First-principles data

Within PBEsol, SiGe (space group P3m1) (+1% biaxial strain in the (0001) plane) is found to have a strain energy E<sub>s</sub> of 2.597 meV per atom and an average of the two in-plane principal stresses (tension taken as positive) of 1.923 GPa.

Within PBE, orthorhombic tridymite (silicon(IV) oxide) (space group #20) (+1% biaxial strain in the (100) plane) is found to have a theoretical band gap of 5.5 eV. In experiments on unstrained SiO2 (phase not stated), the band gap is 9.0 eV (300 K).

Sn2Ge2SSe3 (space group Pm) (+2.4% uniaxial strain along [100], other dimensions held) was studied in rev-vdW-DF2 (remark: doubtful: the k-points may have missed a band edge, or a crossing of bands), where its theoretical band gap equals 0.8 eV.

orthorhombic SnGeSi<sub>2</sub>O<sub>8</sub> (space group #71) (at 9 GPa) was studied in PBEsol, where its theoretical band gap equals 2.9 eV.

Within PBE+D3, rhombohedral Zn<sub>2</sub>SSe (space group #160) is found to have a K<sub>0</sub> of 68 GPa.

trigonal InAlP<sub>2</sub> (space group #156) was studied in MACE-MPA-0 (machine-learned potential), where its cell volume per atom equals 22 Å^3/atom.

Within BLYP+D3, chalcopyrite-type zinc tin antimonide (+1.6% uniaxial strain along [001]) is found to have a strain energy E<sub>s</sub> of 1.191 meV per atom and an axial stress under uniaxial loading (tensile positive) of 0.733 GPa.

HfGe3O8 (space group P2) was studied in SCAN (remark: doubtful: it includes the strain energy of another functional's geometry), where its E<sub>form</sub> equals -2.3 eV atom⁻¹.